Simulation summary

Ta3Sn on 6H-SiC(0001) by r²SCAN -> energy per unit interface area 1.51 J/m2
a-Ga0.7Zr0.3O1.41N0.16 in contact with GaN by dielectric-dependent PBE0 (remark: a learned potential made the glass) -> theoretical band gap of the dielectric 4.690 eV
Sc2O2S(0001)/K2S(111) interface by r²SCAN+rVV10 with HSE06 band edges -> barrier height for holes going from Sc2O2S to K2S -0.37 eV, barrier height for electrons going from K2S to Sc2O2S -0.48 eV
W(110) on Si2N2O(110) (sinoite structure) by r²SCAN+rVV10 (remark: this method failed its lab check) -> work of separation 2.39 J/m2, work of adhesion (limited to the metal's work of cohesion) 2.39 J/m2, contact angle θ 113 deg